Computed values

[r2SCAN meta-GGA] Pd8AlSb2 (Immm, no. 71): states at Fermi level with spin-orbit coupling = 0.31 per eV per atom
[r2SCAN+U] Sr3Mn2ScO9 (P-3m1, no. 164): quadrupole coupling size (Sc) = 2.07 MHz, highest NQR line (Sc) = 0.443 MHz
[r2SCAN meta-GGA] PdPt9In2 (P4/mmm): states at the Fermi level per eV per atom of its element (Pd 4d) = 0.99, states at the Fermi level per eV per atom of its element (Pt 5d) = 1.06, states at the Fermi level per eV per atom of its element (In 5s) = 0.11, states at the Fermi level per eV per atom of its element (In 5p) = 0.11
[r2SCAN+rVV10] Sb2S6O21 (P-1, no. 2), 121Sb Mössbauer effect: mean isomer shift against InSb = -10.13 mm/s
[r2SCAN+rVV10] C10H12N4OS (P-1, no. 2): gap slope with pressure = -162 meV/GPa, calculated gap slope with log volume = 2.11 eV, calculated least direct gap slope with log volume = 2.06 eV, hydrostatic bulk modulus = 13.0 GPa
[r2SCAN+rVV10] La4SnBi2Te (I-4m2): formation energy = -1.4 eV/atom
[r2SCAN meta-GGA] CaNbSi2O7 (C2): energy above hull = 44 meV/atom, cohesive energy = 6.47 eV/atom, density = 3.75 g/cm³
[r2SCAN meta-GGA] Zn2In2Sn (P2/m, no. 10): interband ε2 (0.5 eV) = 95, interband ε2 (0.75 eV) = 68, interband ε2 (1 eV) = 67, interband ε2 (1.25 eV) = 56, interband ε2 (1.5 eV) = 38, interband ε2 (2 eV) = 19
[r2SCAN meta-GGA] HfRh4Zn2Al (P4/mmm, no. 123): calculated band gap = 0.0 eV
[r2SCAN shifted to the HSE06 gap] Ru2OF5 (P3121, no. 152): refractive index at long wavelengths = 2.80, electronic permittivity = 7.81, refractive index at 589 nm = 4.16, birefringence at long wavelengths = 0.304, birefringence at 589 nm = 0.505, onset of direct absorption at 1 per μm = 1.76 eV
[r2SCAN meta-GGA] CaOs2O6 (P-31m): electron density of states mass = 3.3 m_e, effective density of conduction states at 300 K = 1.5e+20 per cm³, distance to the next conduction band of its spin = 0.03 eV, hole mass = 2.7 m_e, hole density of states mass = 6.2 m_e, effective density of valence states at 300 K = 3.9e+20 per cm³
[r2SCAN+rVV10] Rb2UO2S2 (C2/m): quadrupole coupling size (S) = 8.28 MHz, highest NQR line (S) = 4.15 MHz
[r2SCAN meta-GGA] ScPtAg (Cmcm, no. 63): wavelength (dip in reflectance) = 400 nm, reflectance (dip in reflectance) = 34 %
[r2SCAN+rVV10] NaPuTe2 (R-3m, no. 166): sizes of spin moments (with spin-orbit coupling, Pu) = 4.78 μB, net spin moment (with spin-orbit coupling) = 4.86 μB per formula unit
[r2SCAN meta-GGA] NaLiZnF4 (Cmcm, no. 63): quadrupole coupling size (Li) = 0.082 MHz, highest NQR line (Li) = 0.044 MHz, field gradient Vzz (Zn) = 4.96 ×10²¹ V/m², field gradient's asymmetry (Zn) = 0.36, quadrupole coupling size (Zn) = 14.6 MHz, highest NQR line (Zn) = 4.28 MHz
[r2SCAN meta-GGA] Ti3RuRh2 (P4/mmm, no. 123): absorption of a small sphere in water (400 to 700 nm) = 8.7 μm²/μm³, absorption of a small sphere in water (700 to 1350 nm) = 6.3 μm²/μm³
[r2SCAN meta-GGA] ZrCu (Cm, no. 8): magnetisation = 0.029 T, spin polarisation at Fermi level = 11 %
[r2SCAN meta-GGA] V2CuAl (P4/mmm, no. 123): interband ε2 (3 eV) = 20, interband ε2 (5 eV) = 8.7
[r2SCAN+rVV10] C20H20MnN2O8 (P-1, no. 2): bulk modulus = 22 GPa
[HSE06 hybrid DFT] ordered W0.25Mo0.75Se0.5S1.5 (P-6m2, no. 187): calculated band gap = 1.2 eV
[r2SCAN meta-GGA] Yb2CdPb (Fm-3m): states at the Fermi level = 0.47 per eV per atom
[r2SCAN meta-GGA] Y2Ge (Cmcm, no. 63): mean interband ε2 from 800 to 2500 nm = 26
[r2SCAN meta-GGA] BaCoPuS3 (Cmcm, no. 63): calculated band gap with spin-orbit coupling = 0.00 eV
[r2SCAN meta-GGA] Mg6PdZn (I4/mmm, no. 139): bulk modulus = 51 GPa
[r2SCAN meta-GGA] VW2MoCr (P21/m, no. 11): sizes of spin moments (with spin-orbit coupling, V) = 0.30 μB, sizes of spin moments (with spin-orbit coupling, Cr) = 0.52 μB
[r2SCAN+rVV10 shifted to the HSE06 gap] C8H14O12Sr2 (P21/c, no. 14): refractive index at long wavelengths = 1.59, electronic permittivity = 2.54, refractive index at 589 nm = 1.61, birefringence at long wavelengths = 0.082, birefringence at 589 nm = 0.087, Abbe number = 64
[r2SCAN+rVV10] C8H18Cu2I2N2 (P21/c, no. 14): electron mass (at 6° from a) = 0.93 m_e, electron mass (along b) = 0.96 m_e, electron mass (at 6° from the normal to the ab plane) = 3.6 m_e
[HSE06 hybrid DFT] TiTa2O6 (P42/mnm, no. 136): calculated band gap = 0.9 eV
[r2SCAN meta-GGA] LiPdH (P4/mmm, no. 123) (remark: metallic, and in good metals electrons carry most of the heat): electronic thermal conductivity by Wiedemann Franz at 300 K (PBEsol) = 100 W/(m K), bulk over shear modulus = 2.14, longitudinal sound speed = 4.79 km/s, transverse sound speed = 2.57 km/s, mean sound speed = 2.87 km/s, Debye temperature = 395 K, minimum lattice thermal conductivity = 1.2 W/(m K)
[r2SCAN meta-GGA] Sr2TiRuO6 (P4/mmm, no. 123): mean Bader charge (Sr) = 1.64 e, mean Bader charge (Ti) = 2.32 e, mean Bader charge (Ru) = 1.88 e, mean Bader charge (O) = -1.25 e
[r2SCAN+U] PbCuP2O7 (P21/c, no. 14): mean Bader charge (Pb) = 1.58 e, mean Bader charge (Cu) = 1.33 e, mean Bader charge (P) = 3.87 e, mean Bader charge (O) = -1.52 e
[r2SCAN meta-GGA] NaScSiS4 (P21/m): electron density of states mass = 3.1 m_e, effective density of conduction states at 300 K = 1.4e+20 per cm³, distance to the next conduction band = 0.21 eV, hole mass = 1.2 m_e, hole density of states mass = 3.4 m_e, effective density of valence states at 300 K = 1.6e+20 per cm³